Ti2PtNiSi4 (space group Pm), +1% biaxial strain in the (001) plane, other dimensions held
functional: PET-OMat-S (machine-learned potential)
strain energy Es: 2.668 meV atom⁻¹
average in-plane normal stress (+ tensile, − compressive): 2.799 GPa